DFT results

formula  case  theory  remark  grafting energy per additional molecule between grafting densities of 3.72 and 4.35 nm⁻² (negative = favourable) [eV]
bare Ta(110)  ordered monolayer of the phosphonic acid C12H11O3P (R-PO(OH)2 → RPO3H* + ½ H2, R = biphenyl-4-yl)  rev-vdW-DF2  not checked against measurements; a small difference, which magnifies errors  -3.2